GGA-PBEsol run on HfRhPtAu [Pmmm] finished: atomic volume = 15.9 Å³/atom